First-principles data

Crystal  Symmetry  Case  Functional  Result
Nb3B4  No. 71  applied [010]–[001] shear of +4.5%  PET-OMat-S (machine-learned potential)  frequency of the lowest Γ-point optical mode (negative values denote imaginary frequencies) 189.4 cm^-1
Hf3SnH  No. 221  -  MACE-MPA-0 (machine-learned potential)  frequency of the lowest Γ-point optical mode (negative values denote imaginary frequencies) 119.0 cm^-1
AgAl4  No. 166  -  SevenNet-l3i5 (machine-learned potential)  frequency of the lowest Γ-point optical mode (negative values denote imaginary frequencies) 50.72 cm^-1
KCd2AlS4  No. 121  -  DFT (r2SCAN)  frequency of the lowest Γ-point optical mode (negative values denote imaginary frequencies) 56.62 cm^-1; direction-averaged optical dielectric constant 4.881; long-wavelength refractive index n∞ averaged over polarisation directions 2.209
LaYP2  No. 123  -  PET-MAD-S 1.6 (machine-learned potential)  frequency of the lowest Γ-point optical mode (negative values denote imaginary frequencies) 101.0 cm^-1
Al6Si5  No. 167  biaxial ε∥ = -2.4%, (0001) plane  hybrid DFT (HSE06)  frequency of the lowest Γ-point optical mode (negative values denote imaginary frequencies) 70.61 cm^-1
Zn7Al  No. 187  -  PET-MAD-S 1.6 (machine-learned potential)  frequency of the lowest Γ-point optical mode (negative values denote imaginary frequencies) -35.00 cm^-1
IrPt  No. 129  -  PET-OMat-S (machine-learned potential)  frequency of the lowest Γ-point optical mode (negative values denote imaginary frequencies) 81.36 cm^-1
BaCF  C2/m  +2.4% biaxial strain in the (001) plane, other dimensions held  DFT (PBEsol)  frequency of the lowest Γ-point optical mode (negative values denote imaginary frequencies) 52.90 cm^-1; direction-averaged optical dielectric constant 2.939; long-wavelength refractive index n∞ averaged over polarisation directions 1.714
CaPdBi2O6  No. 146  -  DFT (PBEsol)  frequency of the lowest Γ-point optical mode (negative values denote imaginary frequencies) 76.90 cm^-1
KAlSnO4  No. 82  -  hybrid DFT (HSE06)  frequency of the lowest Γ-point optical mode (negative values denote imaginary frequencies) 91.37 cm^-1
Hg4S2SeTe  I-42m  -  Stillinger-Weber (force field)  frequency of the lowest Γ-point optical mode (negative values denote imaginary frequencies) 65.11 cm^-1